Simulation summary

r2SCAN+rVV10 predicts that K₂ThSe₃ (C2/m, monoclinic) has a Se 4p-band center vs. VBM (occupied states) of -0.92 eV. r2SCAN meta-GGA gives Cu2MnSb (P4/mmm) an average interband contribution to Im(ε) in the 800–2500 nm range of 40. r2SCAN meta-GGA predicts that NaMg₂TcN₄ (Pmn2₁, orthorhombic) has an a-axis hole mass m_h,a of 4.4 m0, a hole effective mass along c of 4.8 m0 and a b-axis hole effective mass of 8.0 m0. r2SCAN meta-GGA gives Sc₃PS₂ (P-3m1, trigonal) (remark: metallic, and in good metals electrons carry most of the heat) a B/G of 1.57, a speed of longitudinal sound waves of 7.34 km/s, a shear-wave speed c_s of 4.31 km/s, an average elastic wave velocity v_m of 4.78 km/s, a Debye temperature of 542 K and a κ_min of 1.3 W/(m K). r2SCAN+rVV10 gives K₃InCl₆ (P2₁/c, monoclinic) an elastic constant C11 of 37.0 GPa, an elastic constant C12 of 17.3 GPa, an elastic constant C13 of 13.0 GPa, an elastic constant C22 of 31.9 GPa, an elastic constant C23 of 14.8 GPa and an elastic constant C33 of 34.9 GPa. r2SCAN+SOC predicts that Fe2NiIr (I4/mmm) has an orbital moment μ_L of Fe for spins parallel to the c axis of 0.074 μB and a local orbital moment on Fe for spin quantisation along the a axis of 0.076 μB. r2SCAN+U gives AlTiO3 (P1) a Néel temperature of 25 K, a MFA critical temperature T_c of 131 K, a Θ_CW of 123 K, an energy width of the spin-wave spectrum of 145 meV, a max. magnon speed of 3.9 km/s and a magnon velocity (minimum) of 0.53 km/s. r2SCAN meta-GGA gives PdBe₅ (F-43m, cubic) a CIELAB lightness L* of 77, a CIELAB a* of -1, a yellowness (b*) of 11 and a chroma (C*_ab) of 11.